compound & space group & system & theory & remark & E − E(Fm$\bar{3}$m ordering) [meV per atom] \\
\hline
LiAg$_{2}$Sn & Pm$\bar{3}$m & - & PW91 & doubtful: it includes the strain energy of another functional's geometry & 54.65 \\
BaSrTi$_{2}$O$_{6}$ & P4/mmm & P4/mmm ordering, 67% unlike pairs & PET-OMat-S+D3(BJ) (machine-learned potential) & - & -3.106 \\
Cs$_{2}$AgBiBr$_{6}$ & P4/mmm & P4/mmm ordering, 33% unlike pairs & GGA-PBEsol & - & 53.04 \\
Cs2ScAgCl6 & P4/mmm & P4/mmm order with 33% unlike pairs & vdW-DF-C09 & - & 68.66 \\
Ca$_{6}$SnGeO$_{2}$ & P4/mmm & P4/mmm ordering, 33% unlike pairs & PET-OMat-S (machine-learned potential) & - & -2.953 \\
Cs$_{2}$AgYBr$_{6}$ & P4/mmm & P4/mmm ordering, 33% unlike pairs & r²SCAN & - & 52.67 \\
Cs$_{2}$NaYCl$_{6}$ & P4/mmm & P4/mmm ordering, 67% unlike pairs & PET-OMat-S (machine-learned potential) & - & 36.31 \\
MgSr2TeO6 & P4/mmm & P4/mmm order with 67% unlike pairs & PET-OMAD-S (machine-learned potential) & - & 130.9 \\
Pb$_{2}$TiSnO$_{6}$ & P4/mmm & P4/mmm ordering, 67% unlike pairs & PET-MAD-S 1.6 (machine-learned potential) & - & 7.624 \\
BaCaTi$_{2}$O$_{6}$ & P4/mmm & P4/mmm ordering, 67% unlike pairs & PBEsol+U & doubtful: it includes the strain energy of another functional's geometry & -7.284 \\
Cs$_{2}$PbSnBr$_{6}$ & P4/mmm & P4/mmm ordering, 67% unlike pairs & r²SCAN & - & 0.223 \\
MnNi$_{2}$Si & P4$_{2}$/mmc & - & GGA-PBE & not the ground state; doubtful: it includes the strain energy of another functional's geometry & 86.87 \\
Sr$_{2}$TiSnO$_{6}$ & P4/mmm & P4/mmm ordering, 67% unlike pairs & GGA-PBEsol & - & 8.029 \\
Rb$_{2}$ScAgBr$_{6}$ & P4/mmm & P4/mmm ordering, 67% unlike pairs & HSE & doubtful: it includes the strain energy of another functional's geometry & 23.73 \\
Sr$_{2}$ZrTiO$_{6}$ & P4/mmm & P4/mmm ordering, 67% unlike pairs & revPBE & doubtful: it includes the strain energy of another functional's geometry & 12.48 \\
LiAg$_{2}$Al & P4/mmm & P4/mmm ordering, 67% unlike pairs & DFT-LDA & doubtful: it includes the strain energy of another functional's geometry & 17.66 \\
ordered W$_{0.5}$Mo$_{0.5}$O$_{3}$ & P4/mmm & P4/mmm ordering, 67% unlike pairs & GGA-PBE & - & -0.111 \\
Sr$_{2}$TiMnO$_{6}$ & P4/mmm & P4/mmm ordering, 67% unlike pairs & GGA-PBE & doubtful: it includes the strain energy of another functional's geometry & 12.86 \\
ScPb$_{2}$SbO$_{6}$ & P4/mmm & P4/mmm ordering, 67% unlike pairs & r²SCAN & - & 41.33 \\